Calculated properties

Within DD-PBE0 on r2SCAN geometries, one Sr interstitial in carbon-doped oxide (SiCOH) with one in four bridges being CH2 (charge state 0, ground-state site in each structural model, averaged over models) (remark: not checked against measurements; the glass is a bond-switching model) is found to have a solution energy relative to a free Sr atom of -1.27 eV.